Calculated properties

- AlFe2 in I4/mmm, #139, (110) surface, 10.1 Å thick film: DFT-r2SCAN surface energy 2.04 J/m²
- InAuLa in Pnma, #62, (010) surface, 9.6 Å thick film: DFT-r2SCAN mean distance to the nearest neighbour 2.926 Å, distance between the film's outermost nuclei 7.736 Å, shortest distance between two atoms 2.765 Å
- LaPd4Sn2 in P42/mnm, (100) surface, 12.0 Å film: WC work function 2.96 eV
- SiSn in I2_13, #199, (001) surface, H-passivated thin film, t = 10.7 Å: r²SCAN+SOC work function 4.27 eV